{"formula": "Sn4S2SeTe", "case": "isolated sheet, on the lattice of Ge4S2SeTe", "xc": "PBE", "hole mass (harmonic mean over directions) [m_e]": 0.176}
{"formula": "Li4ZrS3O", "sg": "Cmc21, no. 36", "xc": "RPBE", "hole mass (harmonic mean over directions) [m_e]": 1.236}
{"formula": "PbMgBr2I2", "sg": "Pmm2, no. 25", "xc": "r2SCAN+D3(BJ)", "remark": "doubtful", "hole mass (harmonic mean over directions) [m_e]": 1.579}
{"formula": "LaFe3B4O12", "sg": "R32", "case": "+0.75% biaxial strain in the (0001) plane", "xc": "rSCAN", "remark": "not the ground state; doubtful", "hole mass (harmonic mean over directions) [m_e]": 2.486}
{"formula": "Sn2ZrTiO6", "sg": "P4/mmm, no. 123", "xc": "LDA+U", "hole mass (harmonic mean over directions) [m_e]": 0.350}
{"formula": "KAu3S2", "sg": "C2/m", "case": "+2.25% uniaxial strain along [001]", "xc": "r2SCAN", "remark": "doubtful", "hole mass (harmonic mean over directions) [m_e]": 0.350}
{"formula": "WSeTe", "sg": "P-6m2, no. 187", "case": "-0.75% biaxial strain in the (0001) plane", "xc": "PBE+D3(BJ)", "remark": "doubtful", "hole mass (harmonic mean over directions) [m_e]": 0.589}
{"formula": "KYSn2O6", "sg": "Fm-3m", "xc": "PBEsol", "remark": "doubtful", "hole mass (harmonic mean over directions) [m_e]": 0.989}